InAs, Zn_In, 1 out of 16 | PBE | calculated HOMO-LUMO energy gap ΔEHL: 0.000 eV
ordered W0.75Mo0.25S2 [Pmm2], V_W (q = 0) (site 3 of 3), periodic cell with 24 atoms | optB88-vdW | calculated HOMO-LUMO energy gap ΔEHL: 0.000 eV
ordered CdSe0.2Te0.8 [R3m], Sb_Te (site 4 of 4), 8.33% Sb substitution | LDA (remark: doubtful: the moment doesn't fit the electron count, so bands are partly filled on this k-mesh) | calculated HOMO-LUMO energy gap ΔEHL: 0.000 eV
Li2NaPS4 [I-4], As_S, 1 out of 16 | HSE06@PBE | calculated HOMO-LUMO energy gap ΔEHL: 1.295 eV | cell spin magnetic moment: 1 μ_B | largest on-site spin moment: 0.278 μ_B
BiSb5Te6 [P3m1], Sn_Sb (site 3 of 5), 1 out of 15 | LDA | calculated HOMO-LUMO energy gap ΔEHL: 0.000 eV
orthorhombic SiS2, P_S, 1 out of 24 | HSE06@PBE | calculated HOMO-LUMO energy gap ΔEHL: 1.767 eV | cell spin magnetic moment: 1 μ_B | largest on-site spin moment: 0.265 μ_B
CuPt-ordered InGaSb2 [R3m], under -1.5% of biaxial strain in the (0001) plane ({111} on the underlying cubic axes) | r²SCAN | calculated HOMO-LUMO energy gap ΔEHL: 0.000 eV
SnGe7 [I-42m], neutral Sn-on-Ge antisite (site 2 of 3), 32-atom cell | r²SCAN | calculated HOMO-LUMO energy gap ΔEHL: 0.000 eV
ordered Si0.5Ge0.5 [P3m1], V_Ge (q = 0) (site 1 of 4), periodic cell with 32 atoms | RPBE | calculated HOMO-LUMO energy gap ΔEHL: 0.000 eV
BiSb3Te6 [R3m] | PBE+D4 | calculated HOMO-LUMO energy gap ΔEHL: 0.019 eV
stannite-type HgCu2SiTe4 | revPBE | calculated HOMO-LUMO energy gap ΔEHL: 0.108 eV
ordered Ge0.4Si0.6 [C2/m], B_Si (site 2 of 3), 8.33% B substitution | LDA | calculated HOMO-LUMO energy gap ΔEHL: 0.000 eV
GaIn3PSb3 [Pmm2], V_Sb (q = 0) (site 2 of 3), periodic cell with 32 atoms | vdW-DF-cx | calculated HOMO-LUMO energy gap ΔEHL: 0.000 eV
Al5N2PAs2 [R3m], V_Al (q = 0) (site 5 of 5), periodic cell with 30 atoms | PBE+D3(BJ) | calculated HOMO-LUMO energy gap ΔEHL: 0.000 eV
ordered Ta0.25Nb0.75N [Pmm2], Sb_Nb (site 3 of 3), 8.33% Sb substitution | PBEsol | calculated HOMO-LUMO energy gap ΔEHL: 0.000 eV
Hg2STe [P63mc], neutral S interstitial, 32-atom cell | LDA | calculated HOMO-LUMO energy gap ΔEHL: 0.000 eV
ordered Ga0.75Al0.25N [P3m1], Ge_N (site 3 of 4), 1 out of 16 | PBE | calculated HOMO-LUMO energy gap ΔEHL: 0.000 eV
AlIn3P3Sb [R3m], V_Sb (q = 0), periodic cell with 32 atoms | PBEsol | calculated HOMO-LUMO energy gap ΔEHL: 0.000 eV
GaAl2PAs2 [P3m1], neutral As vacancy (next to 1 Al and 3 Ga), 24-atom cell | r²SCAN | calculated HOMO-LUMO energy gap ΔEHL: 0.000 eV
WSTe [P-6m2], V_W (q = 0) (next to 6 Te), -1.2% biaxial strain in the (0001) plane, 24-atom supercell | r²SCAN | calculated HOMO-LUMO energy gap ΔEHL: 0.000 eV
LiNa2SbO4 [P-6m2], In_Li, biaxially strained by -1% in the ordered crystal's own (0001) plane, 1 out of 4 | PBE+D3(BJ) | calculated HOMO-LUMO energy gap ΔEHL: 0.080 eV
ordered Ga0.5Al0.5Sb [P-4m2], S_Sb, 1 out of 16 | PBE | calculated HOMO-LUMO energy gap ΔEHL: 0.000 eV
Ga4PSb3 [Amm2] | PBEsol | calculated HOMO-LUMO energy gap ΔEHL: 0.000 eV
shandite Sn2Co3S2, Se_S, 1 out of 8 | PBE | calculated HOMO-LUMO energy gap ΔEHL: 0.000 eV
Ge2Si [Pm], neutral Si vacancy (site 4 of 4), 24-atom cell | HSE03 (remark: doubtful: the moment doesn't fit the electron count, so bands are partly filled on this k-mesh) | calculated HOMO-LUMO energy gap ΔEHL: 0.000 eV | cell spin magnetic moment: 0.731 μ_B | largest on-site spin moment: 0.081 μ_B
MoWSTe3 [P3m1], V_Mo (q = 0), periodic cell with 24 atoms | LDA | calculated HOMO-LUMO energy gap ΔEHL: 0.000 eV
wurtzite CdO [P6_3mc], with -1% equibiaxial strain applied parallel to (0001) | PBEsol | calculated HOMO-LUMO energy gap ΔEHL: 0.000 eV | calculated widest band gap in the vicinity of the Fermi level: 0.226 eV [experiment: unstrained CdO (Fm-3m): optical gap = 2.5 eV (direct)]
orthorhombic ZnSb [Pbca], Te substituting for Sb, 1 in 16 | PBEsol | calculated HOMO-LUMO energy gap ΔEHL: 0.000 eV
InTe [I4/mcm], Sb substituting for In (10-fold site), 1 in 16 | optB88-vdW | calculated HOMO-LUMO energy gap ΔEHL: 0.000 eV
Cd2PCl [R3m] | PBE | calculated HOMO-LUMO energy gap ΔEHL: 0.000 eV
ordered Sb2Se1.5Te1.5 [P-1], V_Se (q = 0) (3-fold site), periodic cell with 30 atoms | r2SCAN+rVV10 | calculated HOMO-LUMO energy gap ΔEHL: 0.179 eV
ordered SnS1.25Se0.75 [P1], Sb_Se (site 1 of 3), 1 out of 6 | HSE06 (remark: doubtful: the step to a band edge, which was taken from another method's bands, may not hold here) | calculated HOMO-LUMO energy gap ΔEHL: 0.000 eV